Simulation summary

Within rev-vdW-DF2, InBNP (P-6m2) is found to have an atomic volume of 17.6 Å3/atom. SnSi4C5 (P3m1) (under uniaxial strain of +3% in the [1-100] direction, other dimensions fixed) was studied in HSE06@PBE, where its calculated band gap equals 1.78 eV. Bi2InSbTe6 (R3m) was studied in r²SCAN+rVV10 (remark: doubtful: it includes the strain energy of another functional's geometry), where its E_f equals -0.25 eV atom⁻¹. Within PBEsol, YTaO4 (P-4m2) is found to have a harmonic mean of the directional hole effective masses of 1.338 m₀. SnSi6C7 (R3m) (+3% uniaxial strain along [1-100]) was studied in PBE+D3, where its calculated lowest direct bandgap equals 2.361 eV. Within HSEsol, In3GaTe2Se2 (P3m1) (remark: doubtful: the step to a band edge, which was taken from another method's bands, may not hold here) is found to have a calculated band gap of 0.18 eV. Within WC, Ge2Al2Se5 (P-3m1) is found to have a calculated band gap of 0.00 eV. Within HSE06, TiSiC2 (P3m1) (+1% uniaxial deformation along [0001]) is found to have a calculated band gap of 1.67 eV.